Computed values

r2SCAN+rVV10 shifted to the HSE06 gap predicts that Bi2CuS3 (P-1) has a refractive index at long wavelengths of 3.59, an electronic permittivity of 12.9, a refractive index at 589 nm of 4.05, a birefringence at long wavelengths of 0.470, a birefringence at 589 nm of 0.748 and an onset of direct absorption at 1 per μm of 1.27 eV. r2SCAN shifted to the HSE06 gap predicts that AuF$_{6}$Sr (P$\bar{1}$) has a refractive index at long wavelengths of 1.86, an electronic permittivity of 3.46, a refractive index at 589 nm of 2.02, a birefringence at long wavelengths of 0.295, a birefringence at 589 nm of 0.584 and an onset of direct absorption at 1 per μm of 2.61 eV.